Calculated properties

Task: estimate the DFT (PBEsol) result for C hopping between interstitial positions in anatase O2Ti (path: the lowest for long-range travel, charge +4) (remark: not checked against measurements).
Answer: lowest eigenvalue of the saddle-point elastic dipole tensor relative to the orientation-averaged ground state (positive for lattice expansion) 0.5 eV, second-largest eigenvalue of the migration dipole tensor P_sad − ⟨Pgs⟩, ground state averaged over its orientations, positive sign for dilation 2.8 eV and maximum eigenvalue of the elastic dipole difference P_saddle − ⟨Pgs⟩, with ⟨ ⟩ the average over orientations (positive = expansive) 4.4 eV

Q: What does r2SCAN on r2SCAN+rVV10 geometries give for a B atom (in B2H6; bonded to 3 H, and to Ge of the surface) of reacted B2H6 (rearranged) on bare Ge(100) in the p(2×2) buckled-dimer reconstruction (at a coverage of 0.78/nm²) (remark: other products may be lower)?
A: The Bader charge on B in the ground state is 1.35 e, the Bader charge of B with the core hole (hole charge included) is -0.28 e and the number of electrons gained by the adsorbate on core-hole formation from Bader analysis, which overestimates the charge transfer is 0.78.

Task: estimate the HSE06 hybrid DFT result for Mg on Si's site next to N on O's site in alpha-quartz SiO2 (P3221) (charge 0, spin 1/2, about C1 symmetry, nucleus: N with 1 O at 1.34 Å, 1 Si at 1.79 Å and 1 Mg at 2.10 Å, part of the defect and with the most spin).
Answer: l = 1 component of the spin population in the atom's PAW sphere 0.478 electrons

Task: estimate the scalar-relativistic LDA result for an isolated system of one neutral oxygen atom and one neutral zirconium atom (state: lowest found, energy reference: free atoms) (remark: not checked against measurements).
Answer: pair interaction energy at an interatomic distance of 0.45 Å 891.2 eV, pair interaction energy at an interatomic distance of 0.5 Å 662.4 eV, pair interaction energy at an interatomic distance of 0.6 Å 378.8 eV, pair interaction energy at an interatomic distance of 0.7 Å 214.4 eV, pair interaction energy at an interatomic distance of 0.8 Å 118.9 eV and pair interaction energy at an interatomic distance of 0.9 Å 64.74 eV

Q: What does r2SCAN+rVV10 give for Ru single atom on a free-standing 1H-WSe2 monolayer with a single O-for-Se substitution in the top Se layer (relaxed adsorption geometry, approach from above, periodic sheet of 81 atoms)?
A: The HOMO level, with the atom-side vacuum level as zero is -4.66 eV and the absolute LUMO level on the vacuum scale, atom side is -3.74 eV.

Q: What does LAK give for LaPdO3 (Pnma) (r2SCAN structure, axes c < a < b)?
A: The product of bulk resistivity and electron mean free path for current along a, with constant mean free path is 13.7 ×10⁻¹⁶ Ω m², the resistivity–mean free path product for transport along b, constant-λ approximation is 43.8 ×10⁻¹⁶ Ω m², the c-axis ρ₀λ figure of merit in the constant-mean-free-path approximation is 15.3 ×10⁻¹⁶ Ω m² and the resistivity × mean free path (constant MFP, based on direction-averaged conductivity) is 18.6 ×10⁻¹⁶ Ω m².

Q: What does rev-vdW-DF2 give for the reaction CH3CH(CH3)NCHCNC(CH2)CH3* + O* → CH3CH(CH3)NCHCNC(CH2)CH2* + OH* on Ni(111) (remark: not checked against measurements)?
A: The reaction energy E_rxn, non-interacting separate adsorbates is 0.09 eV.

Q: What does r2SCAN meta-GGA give for the complex of H with a Ge dangling bond (three Ge neighbors) in the vicinity of the Ge(001)/Al2O3 interface (at a depth of 0.5 Å in Ge, measured from interface 2 between its lower (001) face and Al2O3) (remark: one site in one model; a lower structure may be missing; not checked against measurements)?
A: The binding energy ΔEb at EF − EV(Ge) = 0 (reference: H interstitial 6.8 Å into the Ge, positive for a bound state) is 1.90 eV, the binding energy Eb vs. H_i located 6.8 Å into the Ge (EF at mid-gap of Ge, positive = bound) is 1.90 eV and the energy cost of moving the bound H to an interstitial site 6.8 Å into the Ge when the Fermi level lies at the Ge conduction band minimum (CBM) is 1.72 eV.

Task: estimate the HISS result for a dangling bond on twofold Si-coordinated N with H added near the Si3N4/Si(001) interface (depth in a-Si3N4 = 4.4 Å, relative to interface 1) (remark: one site in one model; a lower structure may be missing; not checked against measurements).
Answer: H binding energy at fixed charge state q = 0 (free-atom reference, positive = bound) 4.72 eV, binding energy referenced to a single H atom in vacuum (p-type limit with EF at the Si VBM, positive for exothermic binding) 4.72 eV, binding energy relative to an isolated H atom with the Fermi level at Si midgap (positive = bound) 4.12 eV and hydrogen binding energy referenced to the free atom for a Fermi level at the silicon conduction band edge (positive when bound) 3.42 eV

Q: What does CCSD(T)//ωB97X-D3(BJ) give for the gas-phase dissociation MoCl(PMe3) → Mo(PMe3) + Cl (remark: not checked against measurements; a ground state's spin is unsure)?
A: The bond dissociation energy at 0 K is 5.01 eV.

Task: estimate the PBEsol on HSE06+D3(BJ) geometries result for the model's 54 O atoms bonded to three Hf in the amorphous HfO2 in a stack of non-crystalline HfO2 on top of a single MoS2 monolayer (remark: atoms' shifts narrowly missed their lab check; one small model of the interface).
Answer: mean initial-state O 1s binding energy shift relative to the average in the amorphous HfO2 interior -0.11 eV, min. initial-state O 1s CLS (vs. a-HfO2 interior average) -0.62 eV and highest initial-state contribution to the oxygen 1s binding-energy shift relative to the mean line inside the a-HfO2 0.32 eV

Q: What does transition-state theory on r2SCAN+rVV10 give for the reaction C4H9S* + H* → BuSH at a full inhibitor layer of butanethiol (bound by BuSH + OH* → C4H9S* + H2O; 3.3 per nm²) on amorphous HfO2 with 6.7 OH per nm² (1.19 nm² cell) (remark: this method missed its lab check on layers' densities and losses; one patch of a glass that a learned potential made)?
A: The log10(r_net / s⁻¹) per site at 150 °C, competing reactions neglected is -8.3, the log10(r_net / s⁻¹) per site at 250 °C, competing reactions neglected is -3.2, the log10(r_net / s⁻¹) per site at 350 °C, competing reactions neglected is 0.2 and the log10(r_net / s⁻¹) per site at 450 °C, competing reactions neglected is 2.6.

Q: What does PBEsol ΔSCF on r2SCAN+rVV10 geometries give for a Mg atom (bonded to 6 C, and to 3 Rh of the surface) of intact adsorbed MgCp2 on bare Rh(111) (coverage 1.01 per nm²) (remark: not checked against measurements; partly dissociated, with a bond stretched by over 18%; at best metastable, as a reacted form is lower)?
A: The core-level Mg 2p3/2 binding-energy shift (relative to Mg bonded to 10 C in gaseous MgCp2, after adding the adsorbate-free surface's work function) is -1.44 eV.

Task: estimate the LC-ωPBE-D3(BJ)/SMD//B3LYP-D4 result for the aqueous reaction HF + Si(OH)2(OSiH3)2 → H2O + SiF(OH)(OSiH3)2 (undissociated molecules at 1 mol/L in pure water, no explicit solvent) (remark: checked against only a few measurements; the continuum hydrates HF too weakly).
Answer: free-energy change ΔG from reactants to products at 25 °C -29.9 kJ/mol

Q: What does ωB97M-V/SMD//B3LYP-D4 give for aqueous-phase Si–O bond scission by H3PO4 + H3O⁺ in the SiO2 model cluster Si(OSiH3)2(OH)-OSiH3 (3 additional explicit water molecules, 1 M preassociated etchant, associative pathway) (remark: this method missed its lab check)?
A: The electronic complexation energy (reactant complex minus separated reactants) is -39.1 kJ/mol, the electronic energy of TS1 (Si–O bond formation) relative to the isolated reactants is -23.6 kJ/mol, the ΔEel (separated reactants → INT1 adduct) is -27.8 kJ/mol, the Eel(TS2, H transfer) − Eel(separated reactants) is -4.8 kJ/mol, the ΔEel(separated reactants → adduct IM2) is -13.7 kJ/mol and the electronic energy ΔE of the third reaction intermediate (adduct) measured from the separated reactants is -11.9 kJ/mol.

Q: What does r2SCAN+rVV10 give for the reaction SiH2Cl* + H* → SiH2* + HCl(g) (elimination from an adsorbed fragment; the group's Cl leaves with the other site's H, and its Si atom bonds to that site) at two neighbouring atoms of a step's edge (Si-SiH2Cl and Si-H) on otherwise H-covered 4H-SiC(000-1) with bilayer steps (2.62 nm² cell) (remark: not checked against measurements)?
A: The activation energy barrier (Ea) is 2.59 eV and the energy barrier of the reverse surface reaction, from adsorbed products is 0.43 eV.

Task: estimate the r2SCAN (VASP) result for Sb-site N at the (111) ISF in AlSb (F-43m, cubic) (q = 0).
Answer: Q_Bader(N), site nearest the fault plane -2.4 e, minimum N–Al separation for the site nearest the fault plane 2.041 Å, distance of the N atom from its nominal position when occupying the site nearest the fault plane 0.01 Å, Q_Bader(N), far from the fault -2.4 e, smallest nitrogen–aluminum separation well away from the fault 2.037 Å and off-center displacement of N far from the fault 0.00 Å

Task: estimate the HSE06 hybrid DFT result for C_Al in w-AlN (charge +2, spin 1/2, about Cs symmetry, nucleus: Al with 4 N at 1.87 to 1.90 Å, 1.9 Å from the atom with the most spin) (remark: the isotropic part lacks core polarization).
Answer: smallest-magnitude principal value of the ²⁷Al hyperfine tensor -22.0 MHz, principal ²⁷Al hyperfine coupling of second-largest magnitude -25.9 MHz and aluminum-27 A-tensor principal value with the largest magnitude -26.7 MHz

Task: estimate the r2SCAN + Boltzmann transport result for D022 Al3V (Al3Ti-type structure) (remark: this method missed its lab check).
Answer: ρph along the a axis at 673 K 66.5 μΩ cm, electron-phonon resistivity at 673 K along [001] 42.0 μΩ cm and ρph,avg at 673 K (average over directions) 55.7 μΩ cm

Q: What does rev-vdW-DF2 give for the reaction CH3CHCHC* → CH2CHCHC* + H* on W(110) (remark: not checked against measurements)?
A: The reaction energy E_rxn, non-interacting separate adsorbates is -0.67 eV.

Q: What does RPBE//rev-vdW-DF2 give for the surface reaction CO2_ads → CO_ads + O_ads on Ru(0001) with 5.9 × 10¹⁴ cm⁻² of preadsorbed O (in-plane cell area 1.02 nm²) (remark: the barrier may be too high, as the path starts above the reactants' lowest state)?
A: The reverse reaction barrier with respect to separately adsorbed products is 1.57 eV and the apparent activation energy relative to the gas-phase reactant is 1.35 eV.

Q: What does HSE06 hybrid DFT give for O-vacancy defect in an a-Ga-Zn-O film composition of Ga:Zn = 1:5 (atomic) (remark: a learned potential made the glass; not checked against measurements; the RPA puts such levels lower in energy)?
A: The standard deviation among sites of the thermodynamic charge transition level (+2/0) is 0.33 eV, the σ of ε(+2/0) over sites, after any downhill hop at each charge is 0.28 eV and the standard deviation among sites of the +2/0 charge transition level, both charge states confined to one site is 0.31 eV.

Task: estimate the CCSD(T)//ωB97X-D3(BJ) result for the gas-phase dissociative electron attachment e⁻ + PbH2 → PbH⁻ + H (remark: not checked against measurements).
Answer: thermochemical threshold Eth(0 K) 1.28 eV

Q: What does r2SCAN meta-GGA give for wurtzite AlN with Zn on 16.7% of the cation sites and Ta on 8.33% of the cation sites (stress-free, one quasi-random Al36Zn8Ta4N48 cell) (remark: not checked against measurements)?
A: The cell parameter a is 3.165 Å and the unit-cell dimension along the c axis is 5.051 Å.

Q: What does r2SCAN meta-GGA give for vacancy-mediated migration of Co in NTi (Fm-3m, cubic) (on the Ti sublattice, in a pair with one Ti vacancy) (remark: this method missed its lab check)?
A: The diffusion activation energy at constant vacancy concentration is 3.10 eV.

Q: What does rev-vdW-DF2 give for an ordered monolayer of the thiol C18H38S (R-SH → RS* + ½ H2, R = octadecyl) on clean Ag(111) (areal density 4.63 nm⁻², 1-molecule supercell) (remark: not checked against measurements)?
A: The work function Φ of the uncoated substrate is 4.77 eV.

Task: estimate the r2SCAN+rVV10//rev-vdW-DF2 result for the reaction CCHCHCHCHC* + O* → CCHCHCHCC* + OH* on the Ir(111) surface (remark: the same calculation in rev-vdW-DF2 missed its lab check).
Answer: activation barrier with respect to the separately adsorbed reactants 2.01 eV

Task: estimate the LAK on r2SCAN geometries result for a Ga atom (bonded to 3 O and 1 H; to 4 O without the defect; 1.67 Å from the defect) at an O vacancy holding one H (charge +1; as H on metal; the missing O was bonded to 1 Ga and 2 Zn; nearest metals Ga at 1.7 Å, Zn at 2.0 Å, Ga at 3.0 Å, Zn at 3.1 Å and Ga at 3.7 Å) in reduced-density amorphous InGaZnO4 (ρ = 5.53 g cm⁻³) (remark: such values missed their lab check; a learned potential made the glass; the sign means little, as η is near 1).
Answer: ⁷¹Ga C_Q 14.5 MHz

Task: estimate the DFT-LDA result for polar orthorhombic (Pca21) ZrO2 with Si on 6.25% of the cation sites ((111) thin film under -1% epitaxial strain, equal biaxial, one Zr30Si2O64 SQS supercell, single-domain, Cartesian 1 along the longest lattice vector of the polar cell, 3 along +P with fluorite as the zero of polarization) (remark: not checked against measurements).
Answer: C44 78 GPa, C55 58 GPa and C66 105 GPa

Q: What does r2SCAN-D4//ωB97X-D3(BJ) give for gaseous ReF2 (name: rhenium difluoride) (remark: the doublet is spin-contaminated, so the true gap may differ much)?
A: The spin-state splitting E_doublet − E_sextet (electronic energies) is 0.57 eV.

Task: estimate the ωB97M-V/SMD//B3LYP-D4 result for the first transition state in the aqueous cleavage of the Si-C bond of Si(OH)3-CH2SiH3 (a cluster model of SiC or SiCO) by HF (no further explicit waters, etchant at 1 mol/L, associative path; at this point: Si-F forms and H transfer).
Answer: Wiberg bond order between the central Si and the leaving C 0.81, intrinsic atomic orbital partial charge on the central silicon atom 1.84 e, charge of the departing C atom in the intrinsic atomic orbital basis -1.12 e and Wiberg bond order of the Si–F bond being formed 0.20

Q: What does a collision-limit estimate on CCSD(T)//PBE0-D3(BJ) give for the gas-phase reaction Si(NC4H8)(OMe)3 → Si(OMe)3 + NC4H8 (NC4H8: pyrrolidino) (remark: not checked against measurements)?
A: The log10(k∞,max/s⁻¹) at 200 °C is -27.2, the log10(k∞,max/s⁻¹) at 300 °C is -18.9 and the log10(k∞,max/s⁻¹) at 400 °C is -13.1.